Simulation summary

PBEsol predicts that Ca6HfSe5S3 (Fmm2, #42) has an effective mass of electrons of 0.51 m0. PBEsol predicts that the (10-10) surface of 2H delafossite silver aluminium oxide (12.5 Å thick) has a CBM depth below vacuum of 4.11 eV. r2SCAN+SOC gives a neutral C interstitial in Y2Sc2Ge2N (I4/mmm) (35-atom cell, from the pure elements) a defect formation enthalpy ΔH_f of 0.90 eV. PBEsol gives Mg6PtGa2 (P-62m, #189) a G_Hill of 26.66 GPa, an E_VRH of 68.46 GPa, an elastic stiffness constant C11 of 109.4 GPa, an elastic stiffness constant C12 of 33.67 GPa, an elastic stiffness constant C13 of 42.54 GPa and an elastic stiffness constant C33 of 51.26 GPa.